DFT results

According to r²SCAN ΔSCF, an In atom (neighbours O at 2.01, 2.06, 2.11 and 2.17 Å; nearest metal In at 3.39 Å) in amorphous InGaZnO4 of low density (5.24 g/cm³) (defect-free, quenched sample 2) (remark: not checked against measurements; a learned potential made the glass) has a core-level In 3d binding-energy shift (relative to its element's mean in the defect-free film) of 0.14 eV.